DFT results

Within DFT (r2SCAN), a (210) slab of ordered Mg$_{0.2}$Cd$_{0.8}$Te (I$\bar{4}$, #82) is found to have a surface energy of 0.3 J/m².

A (20$\bar{2}$5) slab of ω-tungsten diboride was studied in DFT-PBEsol, where its surface energy equals 2.8 J/m².

Within DFT (r2SCAN), the (201) surface of Mn5Co3 (Cmmm) is found to have a surface energy of 2.2 J/m².

Within r2SCAN+rVV10, a (310) slab of ordered Ga$_{0.25}$Al$_{0.75}$Sb (P$\bar{4}$3m, #215) is found to have a surface energy of 0.8 J/m².

A (100) slab of TiSnO$_4$ (P$\bar{4}$2$_1$m, #113) was studied in DFT (r2SCAN), where its surface energy equals 1.1 J/m².

A (510) slab of Co$_7$Al$_3$ (C2/m, #12) was studied in DFT (r2SCAN), where its surface energy equals 2.3 J/m².

The (001) surface of DyFe₂SiC (Cmcm) was studied in DFT (r2SCAN), where its surface energy equals 2.4 J/m².

Within DFT (r2SCAN), the (111) surface of chalcopyrite CuGaS2 (I-42d) (remark: may be polar) is found to have a surface energy of 0.7 J/m².

The (201) surface of Ag2CdSiSe2S2 (C2) was studied in DFT (r2SCAN), where its surface energy equals 0.4 J/m².

Within DFT (r2SCAN), a (120) slab of Hg$_8$Cd$_7$PdO$_{16}$ (C2/m, #12) is found to have a surface energy of 0.4 J/m².

A ($\bar{1}$11) slab of Ca$_3$Al$_3$N$_5$ (P$\bar{1}$, #2) was studied in r2SCAN+rVV10, where its surface energy equals 1.6 J/m².

Within DFT (r2SCAN), the (001) surface of D023 HfAl3 (I4/mmm) is found to have a surface energy of 1.8 J/m².

A (320) slab of BeSiAs$_2$ (Pna2$_1$, #33) was studied in r2SCAN+rVV10 (remark: may be polar), where its surface energy equals 1.1 J/m².

A (101) slab of Fe$_6$SiB$_2$ (Immm, #71) was studied in DFT (r2SCAN), where its surface energy equals 2.4 J/m².

A (102) slab of T′-lanthanum cuprate (I4/mmm, #139) was studied in DFT (r2SCAN) (remark: may be polar), where its surface energy equals 1.0 J/m².

Within DFT (r2SCAN), the (20-1) surface of CsBiSiS4 (P21/c) is found to have a surface energy of 0.2 J/m².